Simulation summary

ScZnAlO4 (R3m), -1.2% uniaxial strain along [0001] by MACE-MPA-0 (machine-learned potential) -> strain energy Es 1.030 meV per atom, uniaxial tensile stress (negative in compression) -2.466 GPa
Ru2PtCuAl2 (C2) by HSE06 -> ΔHf -0.47 eV atom⁻¹
CaThIBr5 (P1) by HSE06+D3(BJ) -> calculated energy gap 4.22 eV
Li2ZnBr2Cl2 (Cmm2) by HSE06 -> calculated energy gap 5.36 eV
Mn4GaAl (Cmmm), -1.2% biaxial strain in the (001) plane by PET-OMat-S (machine-learned potential) -> mean atomic volume 11.4 Å³ per atom
MgSiAs2 (Pna21) by r2SCAN (remark: without LO-TO splitting) -> highest Γ-point phonon frequency 406 cm-1
CuIn2AsTe2 (I-4m2) by HSE06 -> calculated energy gap 0.58 eV
PbCdSnTe3 (P3m1) by HSE06 (remark: doubtful) -> calculated minimum vertical band gap 0.913 eV
La4Fe2Zn2BC (I4/mmm) by PBEsol -> frequency of the lowest Γ-point optical mode (negative values denote imaginary frequencies) -76.38 cm-1
Ga2AlAs3 (I-4m2), +2% biaxial strain in the (001) plane by GLLB-SC -> calculated energy gap 1.21 eV
FePtNi2 (P4/mmm) by EAM (force field) -> single-crystal elastic constant C44 97.98 GPa, ν_VRH 0.365, polycrystalline P-wave velocity 4.506 km/s, aggregate shear-wave velocity VS 2.079 km/s, θD from the mean sound velocity 308.2 K
Cd4SnTe5 (Immm), on the lattice of Pb4SnTe5 by r2SCAN -> density of states N(E) averaged over approximately EF ± 0.2 eV 0.185 states/eV per atom
MgPd2Sb (Immm) by MACE-MPA-0 (machine-learned potential) -> mean atomic volume 17.3 Å³ per atom
Cs2SiGeH6 (Pm) by mBJ -> hole conductivity effective mass (directional harmonic mean) 1.528 m_0
GaAl2P3 (Immm) by r2SCAN (remark: without LO-TO splitting) -> highest Γ-point phonon frequency 302 cm-1
Ag7Cu (Fmmm) by r2SCAN -> lattice parameter a 5.751 Å, b-axis length 8.108 Å, unit-cell edge length c 11.40 Å, theoretical density 10.23 g cm⁻³, average distance from each atom to its closest neighbor 2.796 Å